Calculated properties

* reactant complex (RC) for the ligand-exchange reaction Hf(CH3O)(CH3)3 + Al(CH3)3 → Hf(CH3)4 + Al(CH3O)(CH3)2 in the gas phase, spin singlet: PW6B95-D3(BJ)//ωB97X-D3(BJ) (remark: not checked against measurements) H_rel (298 K, separated reactants as zero) -84.4 kJ mol⁻¹
* a-Ga-Zn-O (Ga:Zn = 1:2) containing an O_i defect, where the defect of charge 0 is a peroxide species, first O coordinated to Ga at 1.89 Å and Zn at 1.98 Å, second to Zn at 1.96 and 1.98 Å: DD-PBE0 (remark: a learned potential made the glass; not checked against measurements, and a related check on crystals missed; a single hole may be bound too weakly; one site in one model; includes a lasting rearrangement of the glass; a lower form of another sort isn't counted) (−/2−) charge transition level below the CBM 2.38 eV, (−/2−) charge transition level above the VBM 1.76 eV
* bare GaSb(110), etch step *SbH2 + *SbH → *Sb + SbH3(g) (SbH3 forming from SbH2 and a neighbouring SbH; once the site has reacted with 3 HCl), 1.58 nm² cell: rev-vdW-DF2//r2SCAN+rVV10 (remark: not checked against measurements; the initial surface may have a lower form; the path doesn't form the gaseous product) activation energy 1.22 eV
* amorphous ternary oxide containing gallium and zinc in a mole ratio of 1 to 5, metal with a share of the trapped electrons at interstitial H (charge -1; with two electrons trapped on metals): LAK on r2SCAN geometries (remark: such values missed their lab check; a learned potential made the glass; some sites may ionize in a larger cell; most sites include a lasting rearrangement of the glass; most sites are probably less stable than at charge +1) absolute ⁷¹Ga C_Q (mean of 11 sites where that metal is Ga) 23.3 MHz, lowest gallium-71 quadrupolar coupling magnitude C_Q across 11 sites where the atom is gallium 8.6 MHz, max abs(C_Q) of ⁷¹Ga for 11 sites with Ga as that atom 30.0 MHz, std. dev. (1σ) of abs(C_Q) for ⁷¹Ga over 11 sites where the atom is Ga 5.8 MHz
* glassy CaMgSi2O6, reaction Ca-O + H2 → Ca-H + H-O of one molecule with one Ca-O bond, at one 2.24 Å bond picked for a low transition state, with the attacked Ca bonded to 5 O, and the leaving O to 1 Si, 1 Mg and 1 Ca at angles of 99° and 107° to the bond, in the product: r2SCAN+rVV10 (remark: a learned potential made the glass; other bonds change too; the attacked bond doesn't fully break) net atomic charge on the attacked Ca (Bader) 1.58 e, QTAIM charge of the leaving O atom -1.56 e, Bader effective charge of the attacking H atom from the molecule -0.69 e, atoms-in-molecules (AIM) net charge of the transferred hydrogen 0.69 e
* ordered In0.25Al0.75P (space group P-43m), Nb-on-Al substitution, chemically ordered alloy, elemental reservoirs (Δμi = 0 for all species): r2SCAN with HSE06 band edges (remark: not checked against measurements) defect formation enthalpy with the Fermi energy at midgap 1.93 eV, most stable charge state with the Fermi level at midgap 0.00 e
* amorphous ternary oxide containing indium and zinc in a mole ratio of 5 to 1, O atom (bonded to 2 In and 2 Zn; 2.96 Å from the defect) at interstitial H (charge -1; as a hydroxyl; nearest metals Zn at 2.3 Å, Zn at 2.6 Å, In at 2.7 Å, In at 2.7 Å and In at 3.0 Å): r2SCAN meta-GGA (remark: not checked against measurements; a learned potential made the glass; it may ionize in a larger cell; metals trap two of the electrons, and in HSE06 such forms are almost never as stable as charge +1; includes a lasting rearrangement of the glass; without the cell's charged background, about 0.2 eV higher per unit of positive charge; with the core hole its sign may differ) initial-state contribution to the O 1s binding energy shift from the average over O atoms in the defect-free film 0.69 eV, initial-state ΔBE(O 1s) vs. the same atom without the defect 0.18 eV
* ScF3(100) at its sixfold site, top Sc atom (originally bonded to 6 F) carrying 1 NH3, 1.62 nm² cell: r2SCAN+rVV10 (remark: a state may be metastable) Bader charge on Sc 2.26 e, total ligand charge by Bader partitioning 0.10 e, Sc atom outward displacement -0.21 Å, shortest Sc-surface bond distance, d_min 1.97 Å, CN of Sc to the surface (remaining bonds, excluding ligands) 5
* formation of NiH(SH)(CO)3 from Ni(CO)3 and H2S by gas-phase oxidative addition: ωB97X-D3(BJ) first reactant's Hirshfeld charge on nickel -0.04 e, length of the reacting S–H bond in the second reactant 1.34 Å, Mayer's bond order for the reacting sulfur-hydrogen bond in the second-listed reactant 0.99, Hirshfeld partial charge on the S atom of the second reactant -0.13 e
* pristine bixbyite In2O3(111), band of the Hf-O stretch of O bonded to Hf and two In (one mode per cell) at the reacting site after the step HfCl4 → HfCl3* + Cl*, 1.8 nm² supercell: rev-vdW-DF2 (remark: the product may have lower forms) d_avg of the bonds involved in the stretching mode 2.009 Å
* clean, distorted cubic TaN(100) surface, surface Ta atom (bonded to 5 N, and to I of the adsorbate; 0.6 Å below the adsorbate-free surface's top heavy atom; one of 4 alike) beside reacted SiI4 (split into I2Si (on Ta) and 2 × I (on Ta)), at a coverage of 0.65/nm²: RPBE ΔSCF on r2SCAN+rVV10 geometries (remark: its lab check passed, but had no case like this; the thin slab distorts; the surface is metastable, as it has a lower form; the slab is probably too thin, so it may be 0.4 eV off; its calibration, in a metal, may not carry over; other products may be lower) BE(Ta 4f7/2) relative to the Fermi edge with single-line experimental calibration 23.81 eV
* non-crystalline In–Ga–Zn oxide with [In]:[Ga]:[Zn] = 5:1:3, In atom (with a share of the trapped electrons; neighbours O at 2.12, 2.18, 2.30 and 2.52 Å; nearest metal Zn at 3.11 Å; 3.77 Å from the defect) at interstitial H (charge -1; as a hydroxyl; nearest metals Zn at 2.5 Å, Zn at 2.8 Å, In at 2.8 Å, In at 2.8 Å and Zn at 2.8 Å): r2SCAN meta-GGA (remark: a learned potential made the glass; it may ionize in a larger cell; metals trap two of the electrons, and in HSE06 such forms are almost never as stable as charge +1; includes a lasting rearrangement of the glass) change in atomic-sphere s occupancy Δns (same atom, with the defect minus without) 0.20
* monoclinic hafnium(IV) oxide (space group P21/c), Lu-on-Hf substitution neighboring a Lu-on-Hf substitution, net spin moment: 1 μB for charge +1, 0 μB for charge 0: r2SCAN meta-GGA (remark: one charge would lose its carrier to a band; such values missed their lab check) effective phonon energy at charge +1, +1/0 configuration coordinate 17 meV, energy released on relaxing charge state 0 from the equilibrium geometry of charge state +1 to its own 0.82 eV, HR factor, q = 0, starting at the q = +1 geometry 25, effective phonon energy at charge 0, +1/0 configuration coordinate 24 meV, luminescence band width at 0 K for capture of an electron by the defect with charge +1 0.46 eV
* non-crystalline Ga2O3, Ga atom (neighbours O at 1.85, 1.87 and 1.91 Å; H at 1.54 Å; nearest metal Ga at 3.02 Å; 1.54 Å from the defect) at interstitial H (charge -1; as H on metal; nearest metals Ga at 1.5 Å, Ga at 2.2 Å, Ga at 2.7 Å, Ga at 2.8 Å and Ga at 2.9 Å): LAK on r2SCAN geometries (remark: such values missed their lab check; a learned potential made the glass; usually not the lowest form at this charge) C_Q (e²qQ/h) of ⁷¹Ga 23.4 MHz, EFG asymmetry parameter η 0.83
* crystalline Si3Ge (P-4m2) with 7.5×10²⁰ cm⁻³ of Be impurities at 2.08% Si-site occupancy, ordered alloy, neutral dopant supercell, mm2 site bonded to 2 Si and 2 Ge, cell not relaxed after doping (undoped r2SCAN lattice), no spin-orbit: LAK on r2SCAN geometries (remark: not checked against measurements; another form is close in energy, and other methods may prefer it) penetration of the Fermi level into the valence band 0.377 eV, E_CBM − EF 1.207 eV
* 4H-carborundum, native C interstitial neighboring a Mg-on-Si substitution, cubic-like Si lattice site (k), N↑ − N↓ = 1 at charge +1 and 0 at charge 0 (moments in μB), local-minimum but not lowest-energy structure at charge +1: r2SCAN meta-GGA (remark: one charge would lose its carrier to a band; such values missed their lab check) luminescence band width at 0 K for capture of an electron by the defect with charge +1 0.34 eV
* amorphous SiO2 with 4.1 OH/nm², band of the O-H stretch of weakly hydrogen-bonded OH bonded to Hf and Si (one mode per cell) at the reacting site after the step O-H* + O-Hf(OMe)3* → (O)2Hf(OMe)2* + MeOH (earlier: Hf(OMe)4 monomer binds at O-H and loses OMe as MeOH), 1.5 nm² supercell: DFT (PBEsol) (remark: not checked against measurements; one small patch, and a learned potential made the glass; the product may have lower forms) IIR per cell (E ⊥ surface) 34 km/mol
* Cl_O-substituted α-Ga2O3 (R-3c) at an Cl fraction of 1.04% on the O site, 6.5×10²⁰ cm⁻³, periodic array of neutral dopants, at the undoped r2SCAN lattice, site symmetry 2: r2SCAN meta-GGA (remark: not checked against measurements) average distance from Cl to its nearest neighbors 2.291 Å, distance from Cl to its closest neighboring atom 2.212 Å, largest distance from Cl to a nearest neighbor 2.370 Å, displacement of the Cl atom from its ideal lattice site 0.16 Å, average distance from the original host atom to its nearest neighbors before substitution 1.999 Å
* HCOOH adsorbed on Rh(211) precovered with 1.7 (MeCp) per nm², 1.78 nm² cell: rev-vdW-DF2 (remark: this method missed its lab check on clean surfaces; the layer has a lower arrangement that the search missed) binding energy to the surface (negative if bound) -1.02 eV
* aluminium nitride, native N interstitial neighboring a Sc-on-Al substitution, charge +2, spin 1/2, about Cs symmetry, nucleus: Sc with 6 N at 2.00 to 2.34 Å, part of the defect, 2.33 Å from the atom with the most spin: PBEsol on HSE06 geometries (remark: not checked against measurements) nuclear quadrupole coupling constant of ⁴⁵Sc -45.4 MHz
* RuTi (space group Pm-3m), Zn on Ru's site, rich limits set by the pure elements or spontaneous vacancies, ignoring other compounds: r2SCAN meta-GGA (remark: not checked against measurements) solution energy of Zn under Ru-rich conditions, relative to bulk Zn 1.48 eV, solution energy of Zn under Ti-rich conditions, relative to bulk Zn -0.21 eV
* niobium trialuminide (space group I4/mmm), Pt diffusing by the vacancy mechanism, on the Al sublattice, in a pair with one Al vacancy: optB86b-vdW on r2SCAN geometries (remark: the same calculation in r2SCAN missed its lab check) extrinsic diffusion activation energy (fixed vacancy concentration) 2.27 eV
* a C dangling bond (backed by three Si) near the interface of SiO2 on the polar faces of 4H-SiC, 0.8 Å into the 4H-SiC from interface 2, the C face, (000-1), of 4H-SiC against SiO2, total charge +1, reaction: among the atoms of C-H + H on an anion, a step that breaks O-H and forms C-H: HSE06 + transition-state theory with a kT/h prefactor (remark: one path at one site in one model; a more direct path may be much lower; this method missed its lab check) log10(k_rev/s⁻¹) with zero-point energy correction at 125 °C 8.4, log10(k_rev/s⁻¹) with zero-point energy correction at 400 °C 10.5
* reactant complex of the gas-phase abstraction Cu(P(CH3)3)Cp + H → Cu(P(CH2)(CH3)2)Cp + H2, doublet state: PBE0-D3(BJ)//ωB97X-D3(BJ) (remark: not checked against measurements) H_rel (298 K, separated reactants as zero) -95.7 kJ mol⁻¹